Within DFT (PBEsol), Mg$_2$HgZnSe$_2$S$_2$ (C2, no. 5) is found to have a hole mass (harmonic mean over directions) of 0.416 m_e, a shear modulus (Hill average) of 18.78 GPa, a Young's modulus (Hill average) of 50.80 GPa, a highest zone-centre vibration of the computed cell of 344.3 cm⁻¹, an energy of mixing from Mg2HgZnSe4 and Mg2HgZnS4 in the I-42m structure of 3.404 meV/atom and a Poisson's ratio (Hill average) of 0.352.

the NbCrN (110) surface (P4/nmm, no. 129) (8.5 Å thin film) was studied in DFT (PBEsol), where its density of states within about 0.2 eV of the Fermi level equals 0.462 states/eV per atom.

SrInP (P4/nmm) was studied in TASK, where its density of states within about 0.2 eV of the Fermi level equals 0.171 states/eV per atom.

The point defect Ti$_\text{Bi}$ in Ca$_2$BiAsO$_6$ (Cmc2$_1$, no. 36) (site fraction 1/4) was studied in hybrid DFT (HSE06), where its theoretical widest gap near the Fermi level equals 3.179 eV, its theoretical gap between filled and empty levels equals 3.179 eV, its net spin moment of the cell equals 1 μB and its largest spin moment on one atom equals 0.623 μB.